Simulation summary

When Ba2Bi (space group No. 139) is calculated with r²SCAN, the electron–phonon coupling constant λ is 0.35, the percentage of the electron-phonon coupling constant λ from the three lowest branches is 36 %, the Tc is 0.00 K, the Tc^aniso is 0.15 K, the phonon-enhanced Sommerfeld coefficient is 4.0 mJ/(K² mol of formula units) and the sum of the spin-up and spin-down DOS at the Fermi energy is 0.41 per eV per atom. When conduction electrons in ordered Mg0.5Cd0.5Se0.5S0.5 (space group No. 156) is calculated with r2SCAN + SOC, the absolute Seebeck coefficient S(T = 300 K) at doping level N = 1e+18 cm⁻³ is -280 uV/K, the absolute Seebeck coefficient S(T = 300 K) at doping level N = 1e+19 cm⁻³ is -111 uV/K and the absolute Seebeck coefficient S(T = 300 K) at doping level N = 1e+20 cm⁻³ is -29 uV/K. When NaSmS2 (space group No. 166) is calculated with r²SCAN (remark: without LO-TO splitting), the highest optical phonon frequency at Γ is 270 1/cm. We ran r²SCAN on β-trilithium tantalate (space group No. 15) and found that its percent change in lattice parameter a per 1% change in volume is 0.37, its per cent change in b-axis length for a unit-cell volume change of 1 per cent is 0.37 and its percent c-axis strain at 1% volumetric strain is 0.25. We ran r2SCAN+rVV10 and HSE06 on PdH2S4O14 (space group P21/c) and found that its highest infrared-active longitudinal optical mode frequency is 3072 1/cm. When Cd4OS3 (space group No. 31) is calculated with r²SCAN, the centre wavenumber of the strongest Raman band is 166 1/cm, the Raman peak area percent (strongest line) is 51, the absolute Raman scattering efficiency of the strongest line is 220 ×10⁻⁹ per cm per sr, the summed Raman efficiency ΣS_i (all peaks) is 440 ×10⁻⁹ per cm per sr and the average electronic permittivity εel is 5.58. We ran r2SCAN+rVV10 on stibnite diantimony trisulfide (space group No. 62) and found that its largest component of the Pockels tensor is 0.00 pm/V, its max. electro-optic FOM (n³r) is 0.00 pm/V and its maximum n³r/ε with ε along the applied field is 0.00 pm/V. We ran r²SCAN on plutonium(III) fluoride (space group No. 194) (remark: has imaginary modes) and found that its phonon ω_min (imaginary modes negative) is -80 1/cm and its high-frequency edge of the phonon DOS is 478 1/cm. We ran r²SCAN on L10 iron platinum (space group No. 123) (at 600 kelvin) and found that its frequency below which phonons contribute 50% of κL is 64 1/cm and its frequency below which phonons contribute 90% of κL is 145 1/cm. We ran HSE06 + SOC on free holes in dibismuth triselenide (space group No. 12) and found that its absolute Seebeck coefficient S(T = 600 K) at doping level N = 1e+18 cm⁻³ is 511 uV/K, its absolute Seebeck coefficient S(T = 600 K) at doping level N = 1e+19 cm⁻³ is 425 uV/K, its absolute Seebeck coefficient S(T = 600 K) at doping level N = 1e+20 cm⁻³ is 238 uV/K and its absolute Seebeck coefficient S(T = 600 K) at doping level N = 1e+21 cm⁻³ is 90 uV/K. When AuAsO2 (space group No. 5) is calculated with r2SCAN+rVV10, the mean vibrational wavenumber of the Au sublattice is 96 1/cm, the mean vibrational wavenumber of the As sublattice is 284 1/cm and the mean vibrational wavenumber of the O sublattice is 455 1/cm. When the Mn 2p core level of Co2MnAl (space group Fm-3m) (reference: ferromagnetic MnP, in space group 62) is calculated with r²SCAN, the core-level binding energy referenced to the Fermi level is 638.21 eV, the core-level shift (CLS) is -0.49 eV, the initial-state core-level shift is -0.92 eV and the screening correction to the initial-state core-level shift is 0.44 eV.